Calculated properties

Formula & Case & Method & Remark & Result \\
\hline
gaseous CoO & - & PBE0-D3(BJ) & - & energy of the broken-symmetry doublet relative to the quartet 66.3 kJ/mol \\
gaseous RuF5 & - & ωB97M-V//PBE0-D3(BJ) & - & broken-symmetry doublet–quartet energy difference, E(BS doublet) − E(quartet) 58.3 kJ/mol \\
gaseous IrHF5 & - & r2SCAN-D4//PBE0-D3(BJ) & - & broken-symmetry doublet–quartet energy difference, E(BS doublet) − E(quartet) 44.3 kJ/mol \\
gaseous IrF2 & - & PBE0-D3(BJ) & - & broken-symmetry doublet–quartet energy difference, E(BS doublet) − E(quartet) 32.8 kJ/mol \\
gaseous Cr(mmp)3 & mmp: 1-methoxy-2-methyl-2-propoxo & ωB97M-V//PBE0-D3(BJ) & - & broken-symmetry doublet–quartet energy difference, E(BS doublet) − E(quartet) 84.4 kJ/mol \\
gaseous CrCl3 & - & PBE0-D3(BJ) & - & broken-symmetry doublet–quartet energy difference, E(BS doublet) − E(quartet) 81.0 kJ/mol \\
gaseous NbF2 & - & ωB97M-V//PBE0-D3(BJ) & - & broken-symmetry doublet–quartet energy difference, E(BS doublet) − E(quartet) 55.0 kJ/mol \\
gaseous CoCl2(AsH3) & - & ωB97M(2)//PBE0-D3(BJ) & - & broken-symmetry doublet–quartet energy difference, E(BS doublet) − E(quartet) 41.1 kJ/mol \\
gaseous WOBr & - & r2SCAN-D4//PBE0-D3(BJ) & - & energy of the broken-symmetry doublet relative to the quartet 36.9 kJ/mol \\
gaseous RuHI2 & - & PBE0-D3(BJ) & - & broken-symmetry doublet–quartet energy difference, E(BS doublet) − E(quartet) 52.0 kJ/mol \\
gaseous Mo(acac)3 & acac: acetylacetonato & ωB97M(2)//PBE0-D3(BJ) & - & broken-symmetry doublet–quartet energy difference, E(BS doublet) − E(quartet) 60.3 kJ/mol \\
gaseous RuCl & - & r2SCAN-D4//PBE0-D3(BJ) & spin-orbit coupling is treated only roughly & broken-symmetry doublet–quartet energy difference, E(BS doublet) − E(quartet) 59.2 kJ/mol \\